Simulation summary

[transition-state theory on optB88-vdW//r²SCAN+rVV10 (no better than guessing on published processes)] a-Si3N4 (4.3 NH2/nm², 4.3 NH/nm²) vs. a-SiO2 (4.1 OH/nm²), initial uptake of (1-ethyl-1,4-cyclohexadiene)(ethylbenzene)ruthenium with no inhibitor, precursor gas at 10 Pa (remark: r2SCAN+rVV10 missed its lab check on sticking probabilities; first steps on ideal surfaces, not a film's selectivity; one patch of a glass that a learned potential made; the limits are for a further step that takes 1 s or no time; the reference surface relaxed to a lower form; the slab has a lower form; this approach missed its lab check on selectivity; uptake on Si3N4 is rough; uptake on SiO2 is rough): lower-bound log₁₀ uptake-rate ratio, Si3N4/SiO2, at 150 °C = -17.3, lower-bound log₁₀ uptake-rate ratio, Si3N4/SiO2, at 250 °C = -14.5, lower-bound log₁₀ uptake-rate ratio, Si3N4/SiO2, at 350 °C = -12.1, upper limit of log10 of the uptake rate on Si3N4 over that on SiO2 at 150 °C = -10.7, upper limit of log10 of the uptake rate on Si3N4 over that on SiO2 at 250 °C = -6.1, upper limit of log10 of the uptake rate on Si3N4 over that on SiO2 at 350 °C = -4.1